Calculated properties

Hf diffusion along the Σ7 (21-30)[0001] symmetric tilt grain boundary in hcp Ru
functional: RPBE
remark: the same calculation in r2SCAN missed its lab check; may depend on the cell's width
migration barrier of the Hf_Ru–V_Ru complex in the [0001] direction: 2.47 eV
activation energy for migration of the Hf interstitial or interstitialcy along [0001]: 3.15 eV